Computed values

1. Fe2TeS6 (P42/mnm), under 5 GPa pressure: DFT-r2SCAN density of states within about 0.4 eV of the Fermi level 0.506 states/eV per atom, spin polarisation near the Fermi level -20.82 %, largest spin moment on one atom 1.834 μB
2. Cu2GeS3 (Cm), Cm order: AM05 density of states within about 0.4 eV of the Fermi level 0.364 states/eV per atom
3. Cu15Co (P-6m2): PBEsol+SOC density of states within about 0.4 eV of the Fermi level 0.552 states/eV per atom, largest spin moment on one atom 0.978 μB, largest orbital moment on one atom, in size 0.100 μB
4. Bi2AgPd9 (P4/mmm): vdW-DF-C09 density of states within about 0.4 eV of the Fermi level 0.657 states/eV per atom
5. InGaAl4P2As4 (C2/m): DFT-PBEsol density of states within about 0.4 eV of the Fermi level 0.380 states/eV per atom
6. Ni10Mg2As3P (C2), under biaxial strain of +3% in the (010) plane: optB88-vdW density of states within about 0.4 eV of the Fermi level 0.646 states/eV per atom
7. VF3 (Pm-3m), 90° spiral magnetic order: DFT-PBEsol density of states within about 0.4 eV of the Fermi level 0.633 states/eV per atom, largest spin moment on one atom 1.804 μB, energy relative to the parallel start 9.763 meV per V atom
8. Zn2Rh4TiMg (I-4m2): r²SCAN+SOC density of states within about 0.4 eV of the Fermi level 0.385 states/eV per atom
9. BiIn5Au6 (R32), +3% uniaxial strain parallel to [1-100]: DFT-HSE06 density of states within about 0.4 eV of the Fermi level 0.315 states/eV per atom, energy relative to the unstrained cell 1.981 meV/atom, uniaxial stress, positive in tension 1.210 GPa
10. Pd5In2 (Cccm): DFT-HSE06 density of states within about 0.4 eV of the Fermi level 0.234 states/eV per atom
11. MnAu5 (Pmmn), spins ferromagnetic: DFT-r2SCAN density of states within about 0.4 eV of the Fermi level 0.306 states/eV per atom, spin polarisation near the Fermi level -20.88 %, largest spin moment on one atom 4.277 μB
12. GeIn4STe6 (P-3m1): DFT (LDA) density of states within about 0.4 eV of the Fermi level 0.366 states/eV per atom
13. Al2InCr (I4/mmm): vdW-DF-cx density of states within about 0.4 eV of the Fermi level 0.397 states/eV per atom, largest spin moment on one atom 2.069 μB
14. NiZr2Si3 (P63/mmc): DFT-r2SCAN density of states within about 0.4 eV of the Fermi level 0.379 states/eV per atom
15. Ca2FeO3Br (P4/nmm): r²SCAN+D3(BJ) (remark: not the ground state) density of states within about 0.4 eV of the Fermi level 0.140 states/eV per atom, spin polarisation near the Fermi level -54.83 %, shear modulus (Hill average) 38.43 GPa, Young's modulus (Hill average) 93.59 GPa, elastic constant C11 165.4 GPa, elastic constant C12 73.08 GPa
16. PbTl2Se3 (P-1), same cell size and shape as Tl2GeSe3: SOGGA density of states within about 0.4 eV of the Fermi level 0.270 states/eV per atom
17. gamma-brass In4Cu9: DFT-PBEsol density of states within about 0.4 eV of the Fermi level 0.192 states/eV per atom
18. Mn3GaVSe8 (R3m), -0.5% biaxial strain in the (0001) plane: DFT-PBEsol (remark: doubtful) density of states within about 0.4 eV of the Fermi level 0.454 states/eV per atom, spin polarisation near the Fermi level -34.34 %, largest spin moment on one atom 2.050 μB, energy relative to the unstrained cell 0.403 meV/atom, mean in-plane stress, positive in tension -0.737 GPa
19. Ni2Ru4Lu5Y (I4/mmm), under 1.5 GPa pressure: DFT-PBEsol density of states within about 0.4 eV of the Fermi level 0.535 states/eV per atom
20. Zr4CoN5 (I4/m), FM spin arrangement: vdW-DF2 density of states within about 0.4 eV of the Fermi level 0.303 states/eV per atom, spin polarisation near the Fermi level -12.34 %, largest spin moment on one atom 1.985 μB
21. Hf4MoGa (P4/mcc): DFT-r2SCAN density of states within about 0.4 eV of the Fermi level 0.892 states/eV per atom
22. ZrTi7Au2Ag2 (I4mm), +2.25% biaxial strain in the (001) plane: DFT-r2SCAN density of states within about 0.4 eV of the Fermi level 0.668 states/eV per atom, energy relative to the unstrained cell 4.970 meV/atom, mean in-plane stress, positive in tension 2.238 GPa
23. Cs4AsI (R-3m): DFT-PBEsol density of states within about 0.4 eV of the Fermi level 0.590 states/eV per atom
24. Ni3Fe (P4/mmm): DFT-PBEsol (remark: not the ground state) density of states within about 0.4 eV of the Fermi level 1.329 states/eV per atom, spin polarisation near the Fermi level -6.48 %, largest spin moment on one atom 2.850 μB, magnetocrystalline anisotropy (positive for an easy axis) -0.005 meV/atom, magnetocrystalline anisotropy per volume (positive for an easy axis) -0.078 MJ/m³, orbital moment of the most magnetic element 0.062 μB [measured: Ni3Fe (Pm-3m): magnetic anisotropy constant -0.0025 MJ/m³ (K1, atomically ordered); Ni3Fe (phase not stated): ordered moment 2.97 μB (for Fe, ordered alloy, order about 0.9 assumed, neutron diffraction)]